First-principles data

With PBEsol on r2SCAN geometries, we obtain for an extra Y atom in phosphosilicate glass with one P to eight Si (Fermi level at mid-gap) (remark: not checked against measurements; the glass is a bond-switching model) a most stable charge state of 1 e.
Calculations on an extra Co atom in amorphous Ga2O3 (Fermi level at mid-gap) with PBEsol on r2SCAN geometries (remark: not checked against measurements; a learned potential made the glass; this method may prefer other sites) yield a most stable charge state of 2 e.
Calculations on an extra Ir atom in amorphous Ga2O3 (Fermi level at mid-gap) with DD-PBE0 on r2SCAN geometries (remark: not checked against measurements; a learned potential made the glass) yield a most stable charge state of 3 e.
Calculations on substitutional Zn on the Ga site at a perfect screw dislocation in GaAs (space group #216) (Burgers vector 1/2⟨110⟩, line along ⟨110⟩, core structure: glide set, reconstructed with a double period, one defect per 16.0 Å of line) with HSE06 on r2SCAN geometries (remark: not checked against measurements) yield a most stable charge state (at the core, Fermi level at mid-gap) of -1 e, a most stable charge state (in the bulk, Fermi level at mid-gap) of -1 e and a transition level above the bulk valence band (+1/-1, at the core) of 0.53 eV.
With DD-PBE0 on r2SCAN geometries, we obtain for Rh interstitial in a-GeSe2 (midgap Fermi level) (remark: not checked against measurements; a learned potential made the glass; the guest binds to a flaw of the glass in some cells) a most stable charge state of 1 e.
With HSE06 on r2SCAN geometries, we obtain for interstitial Ni at the C core of the vacancy-type Frank partial dislocation in SiC (space group #186) (4H polytype, b = 1/4[0001], u = ⟨11-20⟩, stacking-fault plane (0001), lowest-energy core model found, linear defect density 1 per 12.3 Å) (remark: not checked against measurements) a most stable charge state (at the core, Fermi level at mid-gap) of 0.00 e, a most stable charge state (in the bulk, Fermi level at mid-gap) of 0.00 e, a transition level above the bulk valence band (+2/+1, at the core) of 0.81 eV, a transition level above the bulk valence band (+1/0, at the core) of 1.52 eV, a transition level above the bulk valence band (+2/+1, in the bulk) of 0.38 eV and a transition level above the bulk valence band (+1/0, in the bulk) of 0.70 eV.
Calculations on Y interstitial in a-La2O3 (midgap Fermi level) with PBEsol on r2SCAN geometries (remark: not checked against measurements; a learned potential made the glass) yield a most stable charge state of 3 e.
Calculations on Rh interstitial in a-TeO2 (midgap Fermi level) with PBEsol on r2SCAN geometries (remark: not checked against measurements; a learned potential made the glass; no lower charge was tried) yield a most stable charge state of -1 e.
With HSE06 on r2SCAN geometries, we obtain for substitutional Fe on the Ge site at the 30° Shockley partial dislocation in Ge (space group #227) (Burgers vector 1/6⟨112⟩, line along ⟨110⟩, glide plane (111), core structure: glide set, with its core atoms paired along the line, one defect per 16.1 Å of line) (remark: not checked against measurements; an electronic state is unsure) a most stable charge state (at the core, Fermi level at mid-gap) of -1 e, a most stable charge state (in the bulk, Fermi level at mid-gap) of -1 e, a transition level above the bulk valence band (0/-1, in the bulk) of 0.05 eV and a transition level above the bulk valence band (-1/-2, in the bulk) of 0.50 eV.
With r2SCAN, we obtain for an extra Ge atom in organosilicate glass (SiCOH) with CH2 as a quarter of its bridges (midgap Fermi level) (remark: not checked against measurements; the glass is a bond-switching model; no lower charge was tried) a most stable charge state of 0.00 e.
Calculations on substitutional Ge on the C site at the 90° Shockley partial dislocation in C (space group #227) (Burgers vector 1/6⟨112⟩, line along ⟨110⟩, glide plane (111), core structure: glide set, with the double-period reconstruction, one defect per 10.1 Å of line) with HSE06 on r2SCAN geometries (remark: not checked against measurements) yield a most stable charge state (at the core, Fermi level at mid-gap) of 0.00 e, a most stable charge state (in the bulk, Fermi level at mid-gap) of 0.00 e, a transition level above the bulk valence band (0/-1, at the core) of 4.32 eV and a transition level above the bulk valence band (-1/-2, at the core) of 4.61 eV.
With HSE06 on r2SCAN geometries, we obtain for V substituting for B at an undissociated screw dislocation in BN (space group #216) (b = 1/2⟨110⟩, u = ⟨110⟩, minimum-energy core found, linear defect density of one per 10.2 Å) (remark: not checked against measurements) a most stable charge state (at the core, Fermi level at mid-gap) of 0.00 e, a most stable charge state (in the bulk, Fermi level at mid-gap) of 0.00 e, a transition level above the bulk valence band (+1/0, at the core) of 2.09 eV, a transition level above the bulk valence band (0/-2, at the core) of 4.06 eV, a transition level above the bulk valence band (+2/+1, in the bulk) of 0.23 eV and a transition level above the bulk valence band (+1/0, in the bulk) of 1.92 eV.